CdGa2GeO6 in R3
functional: r2SCAN
volume: 10.4 Å³ per atom

L12 scandium trialuminide in Pm3̄m, cubic
functional: r2SCAN
volume: 17.1 Å³ per atom

Ta₁₁RuSi₂₄ in C2, monoclinic
functional: r2SCAN
volume: 14.2 Å³ per atom

VCu₃Si₈P₁₂ in P1, triclinic
functional: r2SCAN
volume: 18.1 Å³ per atom